We ran DD-RSH-CAM on the B_{Se} defect in GeAsSe (Pnna, No. 52) (remark: a charge may not be stable) and found that its (-/3-) defect level above the top of the valence band is 2.27 eV and its (-/3-) defect level below the bottom of the conduction band is 0.21 eV.

When a vacancy of O in monoclinic HfO2 (P21/c) (on the O site with 3 Hf neighbours at a mean 2.08 Å, net spin 0 μB at charge +2 and 1 μB at charge +1) is calculated with HISS (remark: this method missed its lab check), the (2+/+) defect level above the top of the valence band is 4.25 eV and the (2+/+) defect level below the bottom of the conduction band is 2.33 eV.

When the Pd_{Si} defect in 4H-carborundum (site 2b, first coordination shell 4 × C, average site–C distance 1.89 Å) is calculated with DD-RSH-CAM (remark: less sure for a partly filled d or f shell), the (-/2-) defect level above the top of the valence band is 2.71 eV and the (-/2-) defect level below the bottom of the conduction band is 0.62 eV.

We ran G0W0 from r²SCAN + r²SCAN relaxation energies on the P_{Al} defect in ScAl7N8 (Cm, No. 8) (ordered alloy, Wyckoff position 2a, coordinated by 4 N at an average distance of 1.91 Å) (remark: a charge may not be stable; an unsure finite-size correction; the host's gap may be too narrow; not converged with the cell's size; not checked against measurements) and found that its (2-/4-) defect level above the top of the valence band is 5.63 eV.